| Compound | Theory | Remark | Result |
|---|---|---|---|
| amorphous As47Ge22Se31 | r2SCAN+rVV10 | a learned potential made the glass | harmonic heat capacity (500 K) 0.323 J/(g K); harmonic heat capacity (600 K) 0.325 J/(g K) |
| Hf20.8Al15.1O64.2 glass | r2SCAN+rVV10 | a learned potential made the glass | harmonic heat capacity (100 K) 0.128 J/(g K); harmonic heat capacity (150 K) 0.201 J/(g K); harmonic heat capacity (200 K) 0.262 J/(g K); harmonic heat capacity (250 K) 0.310 J/(g K); harmonic heat capacity (300 K) 0.347 J/(g K); harmonic heat capacity (400 K) 0.395 J/(g K) |
| Si33.6Al5O35N26.4 glass | r2SCAN+rVV10 | a learned potential made the glass | harmonic heat capacity (500 K) 0.968 J/(g K); harmonic heat capacity (600 K) 1.04 J/(g K) |
| Si31.1Ba2.2B1.9La1.9O49.1N13.9 glass | r2SCAN+rVV10 | a learned potential made the glass | harmonic heat capacity (500 K) 0.807 J/(g K); harmonic heat capacity (600 K) 0.861 J/(g K) |
| amorphous Ga42Si30W20In8 oxide | r2SCAN+rVV10 | a learned potential made the glass; the cells have voids | harmonic heat capacity (500 K) 0.542 J/(g K); harmonic heat capacity (600 K) 0.567 J/(g K) |
| silver-antimony-selenium-sulfur glass (20 at.% Ag, 23 at.% Sb, 7 at.% Se and 50 at.% S) | r2SCAN+rVV10 | a learned potential made the glass | harmonic heat capacity (500 K) 0.342 J/(g K); harmonic heat capacity (600 K) 0.344 J/(g K) |
| Si19.1Ca10.6P4B2.9O63.3 glass | r2SCAN+rVV10 | a learned potential made the glass | harmonic heat capacity (100 K) 0.289 J/(g K); harmonic heat capacity (150 K) 0.439 J/(g K); harmonic heat capacity (200 K) 0.559 J/(g K); harmonic heat capacity (250 K) 0.656 J/(g K); harmonic heat capacity (300 K) 0.737 J/(g K); harmonic heat capacity (400 K) 0.858 J/(g K) |
| Si31.6Y6.9O37.5N24 glass | r2SCAN+rVV10 | a learned potential made the glass | harmonic heat capacity (100 K) 0.206 J/(g K); harmonic heat capacity (150 K) 0.336 J/(g K); harmonic heat capacity (200 K) 0.447 J/(g K); harmonic heat capacity (250 K) 0.542 J/(g K); harmonic heat capacity (300 K) 0.620 J/(g K); harmonic heat capacity (400 K) 0.737 J/(g K) |